[HSE06 ΔSCF on r2SCAN+rVV10 geometries] clean Ge(100)-p(2×2) surface with asymmetric dimers, Pt atom (in C8H13Pt; bonded to 7 C, and to Ge of the surface) of reacted Pt(MeCp)Me3 (split into C8H13Pt (on Ge) and CH3 (on Ge)), surface coverage 0.78 nm⁻² (remark: not checked against measurements; other products may be lower; less sure for a transition metal in a compound): core-level Pt 4f7/2 binding-energy shift (relative to Pt bonded to 8 C in gaseous Pt(MeCp)Me3) = -0.99 eV
[HSE06 ΔSCF on r2SCAN geometries] amorphous InGaZnO_x (In/Ga/Zn molar ratio 1/3/2), defect-free (remark: such values missed their lab check; a learned potential made the glass): Δ⟨BE(O 1s) − BE(Ga 2p)⟩ vs. crystalline β-Ga₂O₃, average over 8 quenched samples = -0.18 eV, lowest of 8 quenched samples, change in the mean E_B(O 1s) − E_B(Ga 2p) relative to crystalline β-Ga₂O₃ = -0.29 eV, highest value over 8 quenched samples of the change in the mean O 1s less Ga 2p binding-energy difference relative to crystalline β-Ga₂O₃ = -0.07 eV, spread (1 SD) of the change in the mean O 1s − Ga 2p core-level binding energy separation among 8 quenched structures = 0.08 eV, shift in mean E_B(O 1s) − E_B(In 3d) with respect to crystalline In₂O₃, mean over 8 quenched samples = 0.23 eV, lowest value over 8 quenched samples of the change in the mean O 1s less In 3d binding-energy difference relative to crystalline In₂O₃ = 0.04 eV
[r2SCAN ΔSCF on r2SCAN+rVV10 geometries] hydroxylated α-Al2O3(0001), with 15.3 bridging OH per nm², O atom (in C4H10AlO; bonded to C and Al; accepting an H bond from O) of the adsorbed product of the step O-AlEt2* + H2O2 → O-AlEt(OEt)* + H2O (earlier: AlEt3 monomer binds at O-H and loses Et as C2H6), coverage 0.73 per nm² (remark: not checked against measurements; the product may have lower forms): O 1s XPS chemical shift vs. O bonded to both H and O in the free H₂O₂ molecule = -5.65 eV, O 1s CLS, initial-state component, relative to O bonded to H and O in H₂O₂(g) = -3.54 eV, core-hole screening contribution to the O 1s binding-energy shift relative to O bonded to H and O in gaseous H₂O₂ = -2.11 eV
[HSE06 ΔSCF on r2SCAN geometries] zinc-blende GaP (F-43m), Si on Ga's site next to interstitial H, charge 0, atom: Si with 1 H at 1.54 Å and 4 P at 2.28 to 2.61 Å, part of the defect (remark: such values missed their lab check; one k-point can split like atoms by about 0.3 eV; the frozen core may make Si's shifts 10 to 20% too large): Si 2p BE shift referenced to the silicon-on-gallium defect with charge +1 = -0.83 eV
[r2SCAN+rVV10] bilayer of GaSe-type GaInS2 (S-In-Ga-S from the bottom) on ZrS2 in AbC AccA stacking, anion positions in capital letters, lowest plane first, strained to remove the lattice mismatch (remark: not checked against measurements): d_int (distance between the layers' facing atomic planes) = 3.042 Å, potential step (top vacuum minus bottom vacuum) = 419.7 mV, rigid-layer shear (C) mode frequency = 17.2 cm-1, rigid-layer LBM frequency = 34.5 cm-1, sheet density of electrons donated by the lower layer to the upper layer = -0.07 ×10¹² cm⁻²
[DD-r2SCAN] anatase (TiO₂), Co incorporated on the Ti sublattice (CoTi), total magnetic moment 3 μB for q = +2 and 2 μB for q = +1, metastable configuration at q = +2 (remark: the same atoms are lower as another defect; from an extrapolated curve; such values missed their lab check): Franck–Condon relaxation energy in charge state +2 after a vertical transition from charge state +1 = 0.98 eV, S (q = +2, from the q = +1 geometry) = 23
[PBE0-D3(BJ)/SMD//B3LYP-D4] F⁻-mediated Si–Si scission of SiF₃-Si(SiH₃)₂GeH₃ (a cluster representing SiGe) in aqueous medium, 3 additional explicit H₂O, etchant at 1 mol L⁻¹, associative reaction path (remark: this method missed its lab check; no saddle was found, so a constrained structure stands in for it): ΔG of TS1 for Si-F bond formation at 25 °C with respect to the separate reactants = 35.5 kJ/mol
[r2SCAN] amorphous gallium zinc oxide with an atomic Ga:Zn ratio of 1:1, O atom (neighbours Ga at 1.84 Å (which has 4 O), Zn at 1.92 Å (3 O), Zn at 1.93 Å (4 O); 2.82 Å from the defect) at an O vacancy holding one H (charge -1; as H on metal; the missing O was bonded to 1 Ga and 3 Zn; nearest metals Zn at 1.7 Å, Zn at 1.9 Å, Ga at 2.2 Å, Zn at 2.6 Å and Ga at 3.2 Å) (remark: such values missed their lab check; a learned potential made the glass; metals trap two of the electrons): C_Q (e²qQ/h) of ¹⁷O = 4.59 MHz, EFG asymmetry parameter η = 0.51